Calculations on an ordered Sn0.5Ge0.5O2(110) slab (I4_1md) (9.4-Å-thick slab) with hybrid DFT (HSE06) yield a calculated Eg^dir of 3.167 eV. With DFT (PBE), we obtain for a substitutional Sn impurity at the Sb site in a sheet of MnBiSbTe4 (1 out of 4) a total spin magnetic moment of the cell of 19 μ_B and a highest spin moment of any atom of 4.389 μ_B. With vdW-DF-cx, we obtain for a substitutional Zn impurity at the Cd site in cadmium dichloride (C2/m) (1 out of 12) (remark: doubtful: it includes the strain energy of another functional's geometry) an energy of substitution of 0.0 eV. Calculations on a substitutional I impurity at the Se site in ordered MgS0.5Se0.5 (P-4m2) (1 out of 8) with PBE+D3(BJ) yield a calculated max. energy gap near EF of 2.473 eV and a calculated energy gap between occupied and unoccupied states of 0.000 eV.